DFT results

La2Ni4Cu5 in Fmmm | r²SCAN | avg. Bader vol. (La): 20.8 Å^3 | avg. Bader vol. (Ni): 14.4 Å^3 | avg. Bader vol. (Cu): 14.6 Å^3
LiNpBr5 in C2/c | r2SCAN+rVV10 | effective electron mass at 17° to the a* axis: 10 m₀ | electron effective mass along the b axis: 29 m₀ | electron effective mass at 17° from the c axis: 36 m₀